{"formula": "H grain-boundary diffusion in fcc Al along the Σ5 (310)[001] symmetric tilt boundary", "xc": "r²SCAN", "remark": "this method missed its lab check", "excess energy of H on a substitutional site over the most favorable H configuration there [eV]": 0.44, "energy penalty for interstitial occupancy by H relative to its most stable state there [eV]": 0.00}